Computed values

| formula | system | method | remark | result |
|---|---|---|---|---|
| Si₃N₄ glass | reaction Si-N + H2 → Si-H + H-N of one molecule with one Si-N bond, representative scissile bond of 1.74 Å, attacked Si center 4-fold coordinated by N, departing N 3-fold by Si, angled 93° and 145° from that bond | transition-state theory on r²SCAN+rVV10 | not checked against measurements; a learned potential made the glass; other bonds change too; the attacked bond doesn't fully break; no tunnelling or back reaction | log10(A/s⁻¹) at 900 °C (ZPE term included in A) 13.2 |
| polar orthorhombic Hf₀.₅Zr₀.₅O₂ (space group 29) with a cation-site Si fraction of 6.25% | lattice-matched to the polar phase's (111) plane under 0% biaxial strain, own minimum-energy orientation, cation disorder from a single Hf₁₅Zr₁₅Si₂O₆₄ SQS | r²SCAN+rVV10 | - | mean Si charge state from Bader partitioning, positive for electron loss 3.30 e; mean Hf charge state from Bader partitioning, positive for electron loss 2.73 e; mean Zr charge state from Bader partitioning, positive for electron loss 2.69 e; mean O charge state from Bader partitioning, positive for electron loss -1.37 e |
| W–O bond cleavage in WO₂(OH)-OWO₂OH (a cluster model of WO₃) by HF₂⁻ in aqueous solution | microsolvated by 3 extra waters, 1 mol/L etchant, metal binds the entering ligand first | r²SCAN-D4/SMD//B3LYP-D4 | this method missed its lab check; the change with temperature is unreliable; rough, as its top isn't a saddle; the metal has fewer neighbors than in many solids, so may react far more easily than its film; the metal may hold too few waters; ωB97M-V's barriers on metals are below measured ones; forms with a further bridge, which can be much lower, were left out | log10 of the reaction rate per bond in 1/s from the Eyring equation at 80 °C with 1 M etchant 7.7 |
| Si-terminated fluorite CoSi2(100) with a flat, clean surface | primitive surface cell | LAK + Boltzmann transport | the same calculation in r2SCAN missed its lab check on pure metals; the bare face reconstructs in a wider cell | degree of diffuse electron scattering, 1 - p (0 when purely specular) 0.048; thickness-normalised excess resistivity Δρ·d for one surface of a thick film 0.78 μΩ cm nm; degree of diffuse electron scattering 1 - p without relaxation (0 when purely specular) 0.052; surface-scattering contribution to the resistivity–thickness product per surface, thick-film limit, for fully diffuse scattering (p = 0) 16.28 μΩ cm nm |
| amorphous InGaZnO4 of low density (4.75 g/cm³) | Zn atom (neighbours O at 1.85, 1.88, 1.92 and 2.47 Å; nearest metal Ga at 2.94 Å; 3.18 Å from the defect) at interstitial H (charge +1; as a hydroxyl; nearest metals Ga at 2.4 Å, In at 2.7 Å, Zn at 2.9 Å, In at 2.9 Å and Zn at 3.2 Å) | HSE06 on r²SCAN geometries | such values missed their lab check; a learned potential made the glass | ⁶⁷Zn quadrupole coupling C_Q (eQV_zz/h) 53.3 MHz; electric field gradient asymmetry parameter 0.32 |
| asymmetric 42° grain boundary (1 0 0)/(3 2 0) in δ-Ni2Si | - | r²SCAN + Landauer transport | this method missed its lab check on pure metals' clean boundaries; may depend on the cell's size; a form of nearly equal energy has another resistance | RA 1.95 fΩ m²; mean electron reflectance with the (1 0 0) grain as the incident side 56.8 %; mean electron reflectance with the (3 2 0) grain as the incident side 56.5 %; areal Landauer conductance 0.2910 ×10¹⁵ S/m² |
| alpha-quartz SiO₂ | P on the Si site neighboring N on the O site, charge -1, spin 1/2, about C1 symmetry, nucleus: Si with 4 O at 1.60 to 1.63 Å, 2.98 Å from the atom with the most spin | DFT-HSE06 | this charge is never the stable one | integrated spin magnetization in the atom's Voronoi volume 0.002 electrons; integrated s spin density inside the atomic PAW sphere -0.001 electrons; Np↑ − Np↓ in the atom's PAW sphere -0.002 electrons; Nd↑ − Nd↓ in the atom's PAW sphere 0.001 electrons |
| substitutional N on the O site in amorphous In-Ga-O (In:Ga = 3:1) | averaged over sites | DFT-r2SCAN | a learned potential made the glass; not checked against measurements, and a related check on crystals missed | (+/-) charge transition level above the VBM 0.95 eV |